DFT results

Cl4F2Rb2V (No. 12) by HSEsol -> highest spin moment of any atom 0.810 μ_B
LiAg3Cl4 (I-42m) by GGA-PBEsol -> directionally averaged hole effective mass (harmonic mean) 1.165 m_0, Voigt–Reuss–Hill shear modulus 3.30 GPa, VRH-averaged elastic modulus E 9.59 GPa, elastic stiffness constant C11 35.69 GPa, elastic stiffness constant C12 32.17 GPa
Mg2Cd5Se2Te5 (Cm), neutral Se-on-Cd antisite (site 4 of 5), 42-atom cell by M05-2X -> calculated largest gap near EF 3.581 eV, calculated electronic gap between occupied and empty levels 3.581 eV
BaO3Pd (No. 12), (100) surface plane, 14.6 Å thick layer by r²SCAN -> calculated bandgap energy 1.76 eV
MgVO3 (Cmcm), Al substituting for V, 1 in 8 by GGA-PBEsol -> total magnetization of the cell 6 μ_B, highest spin moment of any atom 0.677 μ_B
hafnium disulphide (No. 166), isolated sheet, 2 monolayers by HSE12 -> electron effective mass 0.42 m_0
N8Sc3Ti5 (No. 166) by LDA -> DOS within ~0.4 eV of EF 0.348 states/eV per atom
potassium trisulfide (No. 36), (100) surface plane, 14.3 Å thick layer by GGA-PBEsol -> IP 4.78 eV